DFT results

Compound, System, Theory, Remark, Energy of the uncleaved crystal above the bulk monoclinic phase (space group P21/c) [meV per cation]
a free-standing (110) film of 2 cation layers cut from tetragonal (P42/nmc) ZrO2, "indexed on a 3.6 × 3.6 × 5.2 Å cell, bare, held to its symmetry", LDA on r2SCAN+rVV10 geometries, not checked against measurements, 54.7
a free-standing (112) film of 8 cation layers cut from tetragonal (P42/nmc) HfO2, "indexed on a 3.6 × 3.6 × 5.2 Å cell, with 3 HF taken up on each face per 36 Å² cell", LDA on r2SCAN+rVV10 geometries, not checked against measurements, 114.6
unsupported (100) nanosheet comprising 8 cationic layers of t-Hf0.5Zr0.5O2 (P42/nmc), "hkl relative to a 3.6 Å × 3.6 Å × 5.2 Å cell, alternating Hf and Zr cation planes, each surface covered with 3 H2O per 37 Å² cell", r2SCAN+rVV10, not checked against measurements, 94.5